Calculated properties

| Compound | Case | Method | Carbon-oxygen distance in the activated complex (bond being broken) [Å] | ν_imag of the transition state (magnitude, slab frozen) [cm-1] | net adsorbate charge at the transition state from Bader analysis [e] | ΔE_ZPE‡ for the forward reaction [eV] |
|---|---|---|---|---|---|---|
| CO2* → CO* + O* over Ir(211) with a CO precoverage of 9.1 per nm² | 1.09 nm² cell | rev-vdW-DF2 | 1.74 | 374 | -0.77 | -0.06 |